compound & symmetry & system & method & remark & result \\
\hline
reaction 1/2 [Al(N(CH3)2)3]2(g) + Ni(CH2CHCH2)2(g) → NiAl(s) + 3 CH3NCH2(g) + 2 C2H2(g) + 3/2 H2(g) + 2 CH3(g) & - & - & ωB97M(2) with measured sublimation enthalpies and rev-vdW-DF2's formation energy of the solid & the same calculation in ωB97M-V missed its lab check & reaction enthalpy at 298 K 10.97 eV \\
hydroxylated ($\bar{1}$11) surface of monoclinic ZrO$_{2}$ with 4.5 bridging OH groups per nm² & - & N atom (bonded to H and 2 C, and to Zr of the surface) of intact adsorbed HNMe2, adsorption density 0.75 nm⁻² & r2SCAN ΔSCF on r2SCAN+rVV10 geometries & not checked against measurements & core-level N 1s binding-energy shift (relative to N bonded to H and 2 C in gaseous HNMe2) -0.25 eV; initial-state part of the N 1s shift (relative to N bonded to H and 2 C in gaseous HNMe2) 1.40 eV; final-state (screening) part of the N 1s shift (relative to N bonded to H and 2 C in gaseous HNMe2) -1.65 eV \\
Sn atom inserted into amorphous Ta$_{2}$N & - & starting positions at the largest voids, after relaxation, mean over sites & r2SCAN & not checked against measurements; a learned potential made the glass; an estimate, as the glass settled further at some sites & solution energy (against bulk Sn) 1.24 eV \\
H/Ge(100)-(2×1) with H-Ge-Ge-H dimers & - & etch step (*Ge)2(*GeH)Ge(CH3) + H2O(g) → (*Ge)2Ge(CH3)(OH) + *GeH2 (H2O breaking the Ge-Ge dimer bond), A$_{cell}$ = 1.28 nm² & HSE06-D3(BJ)//r2SCAN+rVV10 & its k-points omit Γ, so the gap may be too wide & calculated gap of the thin slab with its surface states (before the step) 1.75 eV; highest occupied level of the slab (before the step, relative to vacuum) -4.97 eV; lowest unoccupied level of the slab (before the step, relative to vacuum) -3.23 eV; calculated gap of the thin slab with its surface states (at the transition state) 1.68 eV; calculated gap of the thin slab with its surface states (with the products adsorbed) 1.86 eV \\
gaseous Sn(Me-amd)2 & - & name: bis(N,N'-dimethylacetamidinato)tin & binary-encounter-Bethe (BEB) theory on Hartree-Fock orbitals with an ωB97M-V threshold & not checked against measurements & electron energy at the peak of the ionization cross section 73 eV \\
Pt in place of one Ti atom 3.1 Å below the Si/Ti-terminated TiSi(210) surface & - & axes b < c < a & RPBE on rescaled rev-vdW-DF2 geometries & the same calculation in rev-vdW-DF2 missed its lab check on pure metals & substitution energy (Pt taken from solid Pt, Ti returned to solid Ti) 1.42 eV; segregation energy (from the like site 5.1 Å deep, negative if this site is favored) -0.22 eV \\
diamond (C) & - & complex formed by substitutional arsenic and the hydrogen interstitial, net spin moment: 0 μB for charge +2, 1 μB for charge +1 & HISS & the pair isn't bound at some charges; from an extrapolated curve; such barriers missed their lab check, and real ones can be far lower & classical capture barrier from the configuration-coordinate curves (electron capture at charge +2) 0.49 eV \\
M-phase (P21/c) Hf$_{0.5}$Zr$_{0.5}$O$_{2}$ (110) film with 8 layers of metal ions and vacuum on both sides & - & Hf/Zr on alternate atomic planes, both surfaces substituted, each with 1 × (3 O → 2 N) per 38 Å² cell & r2SCAN+rVV10 & not checked against measurements & surface stress along the cell's 5.27 Å edge (positive if tensile) -1.71 N/m; surface stress perpendicular to the cell's 5.27 Å edge (positive if tensile) 3.81 N/m; magnitude of the shear surface stress along the cell's 5.27 Å edge 0.56 N/m \\
reaction Al(Me-amd)(C2H5)* → Al(Me-amd)* + C2H5* on Al/Cu-terminated θ-CuAl2(101) & - & Me-amd: N,N'-dimethylacetamidinate & harmonic transition-state theory on rev-vdW-DF2 & this method missed its lab check on barriers & log10 of the forward rate constant in s⁻¹ (200 °C) 6.0; log10 of the forward rate constant in s⁻¹ (300 °C) 7.3; log10 of the forward rate constant in s⁻¹ (400 °C) 8.1; log10 of the backward rate constant in s⁻¹ (300 °C, per site at unit coverages) 9.2 \\
tetragonal SrTiO3 & I4/mcm & Pd on Ti's site, net spin 1 μB at charge -1 and 2 μB at charge -2 & HISS + one-dimensional multiphonon theory with HSE06 coupling & the carrier changes its orbital on the way; depends on the cell's size; may include a distortion of the host itself; from an extrapolated curve; other routes probably dominate; such values missed their lab check badly, and real capture can be far faster & direct multiphonon capture cross-section at 300 K (hole capture at charge -2) 8.1e-19 cm² \\
Ta & Im$\bar{3}$m, cubic & Sb randomly substituted for Ta, 3.0 for every 100 atomic sites of the perfect crystal & LDA on PBEsol geometries & - & density of states at the Fermi level 1.2 states/(eV atom) \\
Cd-site-doped CdTe (F-43m) with 9.0×10²⁰ Al atoms per cm³ (6.25% of that sublattice) & - & neutral dopants in a periodic supercell, undoped r2SCAN+rVV10 lattice parameters & r2SCAN & not checked against measurements; rough, as the carriers share unlike valleys & mean linear lattice strain if the cell were freed 0.047 %; linear lattice strain per dopant density 0.52 Å³; calculated change in the band gap from the dopants' lattice strain alone -0.005 eV \\
gaseous SiH3Me & - & name: methylsilane & binary-encounter-Bethe (BEB) theory on G0W0 levels//ωB97X-D3(BJ) & not checked against measurements & total electron-impact ionization cross section at 12 eV 0.00748 Å²; total electron-impact ionization cross section at 15 eV 0.917 Å²; total electron-impact ionization cross section at 20 eV 2.94 Å²; total electron-impact ionization cross section at 30 eV 5.68 Å²; total electron-impact ionization cross section at 50 eV 7.55 Å²; total electron-impact ionization cross section at 70 eV 7.74 Å² \\
Mn on the Ni site at the (101) twin boundary in MnP-type NiSi & - & solute coverage 0.99 atoms/nm² & r2SCAN + Landauer transport & this method missed its lab check on pure metals' clean boundaries; a lower structure may exist; the solute hardly binds there; the solute's site lies off the boundary plane; the functionals differ widely on the added resistance; what a magnetic solute adds depends strongly on the functional; may not be converged & specific resistance of one spin channel alone (spin up) 2.74 fΩ m²; specific resistance of one spin channel alone (spin down) 3.33 fΩ m² \\
V_O in amorphous In-Ga-Sn-O (In:Ga:Sn = 1:1:1 at. ratio) & - & averaged across sites & HSE06 (relaxed in HSE06) & a learned potential made the glass; probably too shallow; leaves out levels buried in the valence band, so may be too shallow; some of its traps are shallow in r2SCAN, and may ionise in a larger cell & filled Kohn-Sham defect level relative to the conduction band minimum (charge 0) -1.39 eV \\
clean AlN(10$\bar{1}$0) & - & reaction TiCl4 → TiCl3* + Cl* (dissociative adsorption), in-plane supercell area 0.93 nm² & rev-vdW-DF2//r2SCAN+rVV10 & not checked against measurements; other bonds change too & reaction energy (from the separated reactants to the product) -3.73 eV \\